DFT results

compound  symmetry  method  result
Hf2RuRh  Pmma  r2SCAN  CIELAB lightness L* 71; redness (a*) 2; color parameter b* 5; CIELAB chroma C* 6
C9H13NO3  P-1, #2  r2SCAN+rVV10 shifted to the HSE06 gap  long-wavelength index of refraction 1.65; electronic contribution to the dielectric constant 2.71; refractive index at 589 nm 1.66; double refraction at long wavelengths 0.102; double refraction for 589 nm light 0.110; νd 58